Simulation summary

1. neutral aqueous hydrolysis of SiF3–NHBH2 (a cluster mimicking SiBN) at the Si–N bond, associative mechanism, in pure water, 3 extra water molecules treated explicitly: LC-ωPBE-D3(BJ)/SMD//B3LYP-D4 (remark: this method missed its lab check; ωB97M-V's Si-N barriers are far below those from measured etch rates) largest free energy barrier at 25 °C measured from the reactants or any preceding minimum 45.5 kJ mol⁻¹, log10(k_Eyring/s⁻¹) per bond at 25 °C in pure water 4.8
2. low-cristobalite SiO2(101) carrying 4.9 single (Q³) SiOH groups per 100 Å², reaction O-Si(NCO)3* + NH3 → O-Si(NCO)2(NH2)* + HNCO (co-reactant's ligand exchange; following O-H* + Si(NCO)4 → O-Si(NCO)3* + HNCO; the grafted Si is bonded to one O of the surface), cell area 1.63 nm²: rev-vdW-DF2//r2SCAN+rVV10 (remark: r2SCAN+rVV10 missed its lab check on barriers; other bonds change too; the reference surface relaxed to a lower form) E(TS) − E(adsorbed reactants) 1.02 eV, barrier height measured from the separated reactants 0.29 eV, reverse energy barrier from the product state before desorption 0.60 eV, overall E_a (max. rise from any state to a later state, incl. desorption) 1.04 eV